DFT results

Measurements on Nb5Ge3 (I4/mcm) find a density of 8.55 g/cm³ (W5Si3 type, X-ray density). With r2SCAN meta-GGA, we obtain for Nb5Ge3 [I4/mcm] a density of 8.50 g/cm³, an energy above competing phases of 13 meV/atom, a cohesive energy of 6.02 eV/atom and a states at Fermi level of 0.45 per eV per atom.

Calculations on Mn₃Ni [No. 194] with r2SCAN meta-GGA yield a density of 7.16 g/cm³, an energy above competing phases of 23 meV/atom, a cohesive energy of 3.71 eV/atom and a states at Fermi level of 0.43 per eV per atom.

As measured, CaMnO4Si (Pnma) has a density of 3.441 g/cm³ (glaucochroite, X-ray). With r²SCAN+U, we obtain for glaucochroite (CaMnO₄Si) a density of 3.47 g/cm³ and an energy above competing phases of -19 meV/atom.

Calculations on BBe₂FO₃ [No. 167] with r2SCAN meta-GGA yield a density of 2.24 g/cm³, an energy above competing phases of -54 meV/atom and a cohesive energy of 6.32 eV/atom.

With r2SCAN meta-GGA, we obtain for HgNa₁₂ [No. 204] a density of 1.74 g/cm³, an energy above competing phases of 17 meV/atom, a cohesive energy of 1.06 eV/atom and a states at Fermi level of 0.45 per eV per atom.

Experiment gives CuTi (amorphous) a density of 6.25 g/cm³. Calculations on gamma-CuTi with r2SCAN meta-GGA yield a density of 6.56 g/cm³, an energy above competing phases of -10 meV/atom, a cohesive energy of 4.43 eV/atom and a states at Fermi level of 0.58 per eV per atom.

With r2SCAN meta-GGA, we obtain for Hf₄N₃ [No. 166] a density of 13.55 g/cm³, a cohesive energy of 7.38 eV/atom and a states at Fermi level of 0.291 per eV per atom.

Calculations on Al₃CrO₈Zn₂ [No. 166] with r²SCAN+U yield a density of 4.82 g/cm³ and an energy above competing phases of 2 meV/atom.